First-principles data

Hf3VN4 in Cmmm / HSE06 / largest spin moment on one atom 1.849 μB
C₆HfNb₃Ti₂ in C2/m, #12, (100)-oriented surface, film 19.9 angstroms in thickness / LDA / work function 4.24 eV
CaIPZn in R3m, #160, neutral point defect V_{Zn}, pure-element reservoirs, 28-atom supercell / PBE / defect formation energy 2.65 eV
mercuric telluride in F4̄3m, #216 / PBEsol / lattice constant a 6.518 Å / density 7.874 g/cm³ / mean distance to the nearest neighbour 2.822 Å / mean distance from Te to its 4 nearest neighbours 2.822 Å [measured: a = 6.41 Å (zincblende (B3)), density = 8.0855 g/cm³ (sphalerite, 298 K, X-ray density)]
GeO₈PbSiSn in P2, #3 / SevenNet-l3i5 (machine-learned potential) / transverse speed of sound in a polycrystal 3.246 km/s / elastic Debye temperature 487.4 K
B1 potassium fluoride / PBE / energy of formation -2.71 eV per atom [measured: formation enthalpy = -576.27 kJ/mol (298 K)]
niobium arsenide in I4₁md, #109, (110)-oriented surface, film 4.9 angstroms in thickness / PET-MAD-S 1.6+D3(BJ) (machine-learned potential) / surface energy 2.08 J/m²
GaIn₃N₄ in P4̄3m, #215 / GFN1-xTB (tight binding) / bulk modulus 81 GPa
GaHf₂Sb₃ in P4̄m2, #115, neutral point defect V_{Sb} (9-fold site), supercell of 24 atoms / PBEsol / mean outward shift of the defect site's first shell of neighbours 0.006 Å / largest shift of a host atom 0.076 Å
Cu₂PdPt in C2/m, #12 / PBE / energy of formation -0.13 eV per atom
TaNbN in P3m1 / PBEsol / elastic constant C13 202.8 GPa / elastic constant C33 448.1 GPa / elastic constant C44 120.0 GPa / Poisson's ratio (Hill average) 0.291 / longitudinal speed of sound in a polycrystal 6.088 km/s / transverse speed of sound in a polycrystal 3.303 km/s
21R-SiC in R3m, N substituting for C (site 4 of 7), 14.3% N / PBE+D4 (remark: doubtful) / net spin moment of the cell 0.219 μB / largest spin moment on one atom 0.113 μB
GeIrPtSi in Pmn2₁, #31, (100)-oriented surface, film 10.8 angstroms in thickness / PBEsol / computed band gap 0.00 eV
MnPtSSe₃, isolated sheet / WC (remark: doubtful) / ionization potential 5.62 eV
MoSe₈W₃ in Pmm2, #25, neutral point defect V_{Se} (site 2 of 4), pure-element reservoirs, 24-atom supercell / rev-vdW-DF2 / defect formation energy 3.09 eV
Al₃GaO₆ in Cm, #8, neutral point defect V_{Al} (site 1 of 3), pure-element reservoirs, 30-atom supercell / PBE / defect formation energy 11.82 eV
BP, (110) film, about 10 Å thick, with N for the outermost P / PBEsol / mean distance to the nearest neighbour 1.765 Å / height between the outermost atoms 6.982 Å / distance from a replaced site to the nearest atom of the rest of the film 1.537 Å
HfZr in P6̄m2, #187, (112̄0)-oriented surface, film 4.8 angstroms in thickness / PBE / surface energy 1.72 J/m²
hafnium diboride, slab cut parallel to the (112̄0) plane, thickness of about 8 Å, with substitution of the outermost Hf by Lu / WC / work function 3.27 eV
Cu₂LaSi₂ in I4/mmm, #139, (100)-oriented surface, film 8.3 angstroms in thickness / r2SCAN / work function 3.86 eV
BrCa₂Cl₃ in P6̄m2, #187, (112̄0)-oriented surface, film 9.4 angstroms in thickness / PBE+D3(BJ) / electron affinity 1.88 eV
MoS₃TeW in Pm, #6, isolated sheet, 1L / rev-vdW-DF2 / computed band gap 1.58 eV
MoReSe₈W₂ in Pmm2, #25 / vdW-DF / density of states within about 0.4 eV of the Fermi level 0.233 states/eV per atom
HfZrSeTe3 in P3m1, As substituting for Te (site 2 of 6), 1 in 18 / LDA (remark: doubtful: it includes the strain energy of another functional's geometry) / substitution energy 0.77 eV
KBiO3 in R-3 / MACE-MPA-0 (machine-learned potential) / elastic constant C44 14.89 GPa / highest zone-centre vibration of the computed cell 552.2 cm⁻¹ / Poisson's ratio (Hill average) 0.302 / longitudinal speed of sound in a polycrystal 3.665 km/s / transverse speed of sound in a polycrystal 1.953 km/s / elastic Debye temperature 247.6 K
rock-salt lead(II) telluride, (001)-oriented surface, film 19.7 angstroms in thickness / r2SCAN / ionization potential 4.84 eV [measured: PbTe (Fm-3m): ionisation energy = 5 eV (photoemission threshold)]
MoNb in I4₁/amd, #141, (110)-oriented surface, film 6.7 angstroms in thickness / PET-OMat-S (machine-learned potential) / surface energy 2.47 J/m²
zinc-blende GeSn, (110)-oriented surface, H-terminated 11.0 Å slab / PBE / computed band gap 0.33 eV
magnesium germanium nitride in P3m1, #156 / PBEsol+D3 (remark: without LO-TO splitting) / top optical phonon 814 cm⁻¹
Be₃SSeTe₂Zn in Cm, #8 / PBE / computed band gap 1.58 eV
AgScSn in P31m, #157, neutral point defect V_{Sn} (next to 6 Ag and 3 Sc), pure-element reservoirs, 27-atom supercell / SevenNet-0 (machine-learned potential) / defect formation energy 1.15 eV
Al₂Rh in P4/mmm, #123, neutral point defect Nᵢ, supercell of 24 atoms / r2SCAN / largest shift of a host atom 0.251 Å